DFT results

the reaction H2* → 2 H* on Rh(211) precovered with 2.2 acac per nm², 1.78 nm² cell, acac: acetylacetonate by optB88-vdW//rev-vdW-DF2 (remark: the same calculation in rev-vdW-DF2 missed its lab check on clean surfaces' barriers; it may split as it lands) -> forward activation barrier from the adsorbed reactant 0.04 eV
4H-SiC (P63mc), Zn on Si's site, on the hexagonal site of Si, net spin 1 μB at charge -1 and 0 μB at charge -2 by HISS (remark: such values missed their lab check) -> spectral width of the emission at T = 0 K (e⁻ capture, initial q = -1) 0.43 eV, photoluminescence linewidth at 0 K for recombination of a valence-band hole with the defect in charge state -2 0.37 eV
6-layer stack of BN in Ab Ca Ab Ca Ab Bc stacking, stacking sequence read from the bottom up, capital letters denote anions by rev-vdW-DF2 (remark: not checked against measurements; this method probably binds layers somewhat too strongly) -> binding energy per pair of adjacent layers 21.43 meV Å⁻²
reaction Co(tmeda)Cl2* → Co(CH3N(CH3)CH2CHN(CH3)CH3)Cl2* + H* on Si-terminated CoSi2(111) precovered with 6.1 Co per nm², 1.49 nm² cell, tmeda: tetramethylethylenediamine by RPBE//rev-vdW-DF2 (remark: an adsorbed state may be short-lived; the barrier may be too high, as the path starts above the reactants' lowest state) -> forward activation barrier from the adsorbed reactant 1.66 eV
O-covered Au(111) at a coverage of 10.3 O atoms/nm², starting from the clean surface, surface area of 0.87 nm² per cell by r2SCAN+rVV10 (remark: a rebuilt layer, which a real surface needn't reach) -> ⟨q_Bader⟩ before modification, lifted surface Au bonded to 2 added O -0.04 e, average Bader charge after modification on lifted surface Au bonded to 2 added O 0.54 e, avg. d(Au–Au) of intact backbonds before modification (lifted surface Au bound to 2 added O) 2.899 Å, post-modification mean bond distance of intact back bonds to Au for lifted surface Au coordinated by 2 added O 3.035 Å
amorphous indium gallium zinc oxide with an atomic ratio of In:Ga:Zn = 4:1:1, O atom (bonded to 3 In; to 3 In and 1 Zn without the defect; 2.77 Å from the defect) at two interstitial H from a split H2 (charge 0; as one H on metal and a hydroxyl; the metals nearest to either H are In at 1.8 Å, In at 2.6 Å, In at 2.6 Å, In at 2.6 Å and In at 2.7 Å) by HSE06 on r2SCAN geometries (remark: such values missed their lab check; a learned potential made the glass) -> oxygen-17 quadrupolar coupling C_Q 5.26 MHz
hydroxylated (001) face of monoclinic-phase HfO2 bearing 7.6 bridging OH groups per square nanometer, C atom (bonded to 3 H and O) of intact adsorbed MeOH, adsorbed at an areal density of 0.95/nm² by HSE06 ΔSCF on r2SCAN+rVV10 geometries (remark: not checked against measurements) -> shift in carbon 1s binding energy from that of C bonded to 3 H and O in methanol vapor -0.30 eV
polar orthorhombic HfO2 (space group Pca2_1) with compensating V_O on 3.12% of O sites and La on 12.5% of cation sites, the dopants filling adjacent cation planes normal to the b axis in turn, cell and ions relaxed to zero stress, Hf28La4O62 cell, single-domain state, 1 along the long axis, 3 along P measured from the fluorite phase by r²SCAN (remark: not checked against measurements) -> stiffness matrix element C11 310 GPa, stiffness matrix element C22 350 GPa, stiffness matrix element C33 358 GPa, stiffness matrix element C23 119 GPa, stiffness matrix element C13 98 GPa, stiffness matrix element C12 122 GPa
adsorbate-free Si0.5Ge0.5(100) with p(2×2) dimer buckling, one impact of a neutral 35 eV Ar atom, incident along the normal, aimed at a point 0.1 Å from the highest atom, which is Ge, on a line that passes 0.09 Å from Ge at the top and 1.84 Å from Ge 1.7 Å below the top, slab at 0 K, depths below the host's highest atom, negative above it by r2SCAN molecular dynamics (remark: one trajectory, not a mean) -> slab KE at t = 85.1 fs 18.51 eV, slab KE at t = 461.9 fs 5.28 eV
IGZO (InGaZnO4) (P2/m), (Ga_Zn–O_i) defect complex, no cation disorder, net spin moment per supercell 1 μB in charge state 0 and 0 μB in charge state -1 by r²SCAN (remark: one charge is never the lowest (negative U); such barriers missed their lab check, and real ones can be far lower) -> classical barrier for electron capture at charge state 0 (configuration-coordinate diagram) 0.03 eV, Marcus electron-capture barrier, q = 0 0.01 eV, Marcus barrier for hole capture in charge state -1 0.01 eV
the aqueous oxidation of the Si-Si bond of SiH(OH)2-SiH3 (a cluster model of silicon) by peracetic acid with HF, 3 further explicit waters, etchant at 1 mol/L, its parts already together, an alternative to the lowest path found, multistep oxidation by ωB97M-V/SMD//B3LYP-D4 (remark: this method missed its lab check) -> Gibbs free energy of activation ΔG‡ at 25 °C for the greatest climb from the reactants or any previously reached minimum 74.0 kJ mol⁻¹
a shorted capacitor of wurtzite AlN (0001) between Pt(111) electrodes, 8 cation planes thick, fcc Pt strained to fit the film, abrupt single-domain model, with 1 N added for each outermost cation at its top interface, polarized toward the top interface by r2SCAN+rVV10 (remark: not checked against measurements) -> average out-of-plane polar cation–anion displacement in the bulk 0.59 Å